According to PBEsol+DMFT, Ba3Ru2NiO9 (P-3m1) (remark: not the ground state) has a largest persistent d-electron local moment in the paramagnet of 2.287 Bohr magnetons and a largest equal-time local magnetic moment of any d shell of 2.622 Bohr magnetons. At the PBEsol+DMFT level, a (100)-oriented film of HfMn<sub>2</sub>P<sub>2</sub> (ca. 8 Å thick, in the ordered crystal's own setting) shows a largest persistent d-electron local moment in the paramagnet of 1.800 Bohr magnetons, a largest equal-time local magnetic moment of any d shell of 2.530 Bohr magnetons and a quasiparticle mass enhancement 1/Z of 2.761. According to PBEsol+DMFT, Pd substituting for Si in FeSi-type RuSi (P213) (25% Pd) has a largest persistent d-electron local moment in the paramagnet of 0.180 Bohr magnetons and a largest equal-time local magnetic moment of any d shell of 1.495 Bohr magnetons. According to PBEsol+DMFT, the CoAg (10-10) surface (P-3m1) (film thickness 9.3 Å) has a largest persistent d-electron local moment in the paramagnet of 1.435 Bohr magnetons, a largest equal-time local magnetic moment of any d shell of 1.814 Bohr magnetons and a quasiparticle mass enhancement 1/Z of 3.657. At the PBEsol+DMFT level, K<sub>2</sub>VBr<sub>6</sub> (C2/m) shows a largest persistent d-electron local moment in the paramagnet of 1.120 Bohr magnetons and a largest equal-time local magnetic moment of any d shell of 1.744 Bohr magnetons. According to PBEsol+DMFT, Fe<sub>5</sub>Co<sub>3</sub>B<sub>8</sub> (Pmm2) has a largest persistent d-electron local moment in the paramagnet of 0.746 Bohr magnetons and a largest equal-time local magnetic moment of any d shell of 1.821 Bohr magnetons. At the PBEsol+DMFT level, neutral Mn on the Ta site in TaVMn<sub>2</sub>Ir<sub>2</sub>Al<sub>2</sub> (P-4m2) (simulation box of 32 atoms) shows a largest persistent d-electron local moment in the paramagnet of 3.068 Bohr magnetons and a largest equal-time local magnetic moment of any d shell of 3.340 Bohr magnetons. According to PBEsol+DMFT, MnHfAs<sub>2</sub> (P-3m1) has a largest persistent d-electron local moment in the paramagnet of 3.174 Bohr magnetons and a largest equal-time local magnetic moment of any d shell of 3.404 Bohr magnetons. According to PBEsol+DMFT, a (100)-oriented surface of perovskite calcium ferrate(IV) (Pnma) (film thickness 5.3 Å) has a largest persistent d-electron local moment in the paramagnet of 3.746 Bohr magnetons and a largest equal-time local magnetic moment of any d shell of 3.877 Bohr magnetons. At the PBEsol+DMFT level, a Fe-on-Mn substitution in MnRh<sub>2</sub>Sb (I4/mmm) (sublattice concentration 1/8) shows a largest persistent d-electron local moment in the paramagnet of 3.842 Bohr magnetons and a largest equal-time local magnetic moment of any d shell of 3.947 Bohr magnetons. At the PBEsol+DMFT level, Hf<sub>3</sub>Zr<sub>3</sub>NiSb<sub>2</sub> (P31m) shows a largest persistent d-electron local moment in the paramagnet of 0.045 Bohr magnetons and a largest equal-time local magnetic moment of any d shell of 1.082 Bohr magnetons. According to PBEsol+DMFT, MgRuIrGe (F-43m) has a largest persistent d-electron local moment in the paramagnet of 0.078 Bohr magnetons and a largest equal-time local magnetic moment of any d shell of 1.364 Bohr magnetons.